## Hf2VSSe5 [P3m1, trigonal]
EV93 results
magnetization M: 0.1 μB/atom